With RPBE ΔSCF on r2SCAN+rVV10 geometries, we obtain for a surface W atom (bonded to 10 W, and to Cl of the adsorbate; level with the adsorbate-free surface's top heavy atom; one of 3 alike) beside the adsorbed product of the step MoO2Cl2 → MoO2Cl* + Cl* on bare W(110) (coverage 0.88 per nm²) (remark: its lab check passed, but had no case like this; the product may have lower forms) a W 4f7/2 BE (vs. EF, one-point calibration to experiment) of 31.23 eV and a W 4f7/2 binding energy shift relative to the substrate peak of -0.17 eV.